Simulation summary

Task: estimate the GGA-PBEsol result for TaNbC2 in No. 187.
Answer: mass density 10.90 g/cm³, mean NN distance 2.255 Å, length of lattice vector a 3.026 Å, cell length c 17.15 Å and average nearest-neighbor distance at the 6-coordinate C site 2.258 Å

Q: What does GGA-PBEsol give for KVS2 in No. 160?
A: The mass density is 3.218 g/cm³, the mean NN distance is 2.592 Å, the length of lattice vector a is 3.594 Å, the cell length c is 21.33 Å and the average nearest-neighbor distance at the 3-coordinate S site is 2.444 Å.